Q: What does r2SCAN+D3(BJ) give for Ga₂IBr (C2/m) (remark: doubtful)?
A: The CBM effective mass is 0.16 m0.

Q: What does PBEsol give for Zr₃HfO₈ (Pmm2)?
A: The CBM effective mass is 0.79 m0.

Task: estimate the r2SCAN+D3(BJ) result for SO3 (P21/c) (+2% uniaxial strain along [001]).
Answer: CBM effective mass 0.80 m0

Task: estimate the PBEsol result for B-Ta₂O₅ (+2% biaxial strain in the (100) plane, other dimensions held).
Answer: CBM effective mass 1.28 m0

Task: estimate the TASK result for C₇H₄NiO₂S₇ (C2/c) (at 1 GPa) (remark: doubtful).
Answer: CBM effective mass 5.30 m0

Q: What does SG4 give for LiAgAlInS₄ (I4̄) (+2.25% shear strain between [001] and [100])?
A: The CBM effective mass is 0.26 m0.

Task: estimate the vdW-DF3-opt1 result for fcc Ar (at 4.5 GPa).
Answer: CBM effective mass 0.46 m0
Measurements on Ar (solid, Fm-3m) at ambient pressure find an electron mass of 0.5 m_e (from Wannier series of Xe impurity, impurity exciton spectra).

Q: What does HSE06+D3(BJ) give for C₁₂H₃₂N₂S₉ (C2) (remark: doubtful)?
A: The CBM effective mass is 4.13 m0.

Q: What does LAK give for SeO₃ (P4̄2₁c) (at 6 GPa)?
A: The CBM effective mass is 0.51 m0.

Task: estimate the LAK result for Pb4ZnS5 (I4) (on the lattice of Pb4CdS5).
Answer: CBM effective mass 0.36 m0

Task: estimate the LDA result for LiTiRhSn (F-43m) (on the lattice of LiZrRhSn).
Answer: CBM effective mass 0.92 m0

Q: What does HSEsol give for orthorhombic WO₃ (Pbcn) (-3% biaxial strain in the (001) plane) (remark: doubtful)?
A: The CBM effective mass is 0.39 m0.
As measured, unstrained WO3 (P21/c) has an electron mass of 0.9 m_e (298 K, approximate value).

Q: What does HSE06 give for Ga₅AlB₂N₈ (P3m1) (at 12 GPa)?
A: The CBM effective mass is 0.37 m0.

Q: What does PBEsol+D3(BJ) give for C₄H₁₅B₁₁Br₆Ge (P1̄)?
A: The CBM effective mass is 1.07 m0.

Task: estimate the LDA result for CCl₃F₃Si (C2/m).
Answer: CBM effective mass 1.22 m0

Task: estimate the HSE06 result for C₂H₈ZnN₂O₄Te₂ (P2₁/c) (at 8 GPa).
Answer: CBM effective mass 0.86 m0

Q: What does PBEsol give for Pb₅Se₄Te (P3̄m1)?
A: The CBM effective mass is 0.20 m0.

Q: What does HISS give for La₃NbO₇ (Pnma) (-1.2% biaxial strain in the (100) plane) (remark: doubtful)?
A: The CBM effective mass is 1.74 m0.

Q: What does r2SCAN give for Ag2ZnSnS4 (P-42c)?
A: The CBM effective mass is 0.15 m0.

Q: What does BEEF-vdW give for Li₄IrO₄ (I4/m) (remark: not the ground state; doubtful)?
A: The CBM effective mass is 4.64 m0.

Task: estimate the PBEsol result for Ga₄Al₃P₃As₄ (Imm2).
Answer: CBM effective mass 0.27 m0

Task: estimate the HSE06 result for elpasolite Cs₂KGaF₆ (+3% uniaxial strain along [001], other dimensions held).
Answer: CBM effective mass 0.47 m0

Q: What does rVV10 give for C₃H₅NS₂ (P1̄)?
A: The CBM effective mass is 3.11 m0.

Task: estimate the PBEsol result for CaAl₂Te₄ (I422) (+3% biaxial strain in the (110) plane, other dimensions held).
Answer: CBM effective mass 0.29 m0